- substitutional Zr at a top-layer Ni site of the Ni-terminated δ-Ni2Si(100) surface, lattice constants ordered b < a < c: rev-vdW-DF2 z(Zr) − z(top atoms of clean surface) 0.48 angstrom, off-site relaxation distance of zirconium 0.51 angstrom, distance between Zr and the closest Si atom 2.63 angstrom, distance between Zr and the closest Ni atom 2.64 angstrom, Bader charge on Zr 1.27 e, maximum displacement of the host atoms 0.48 angstrom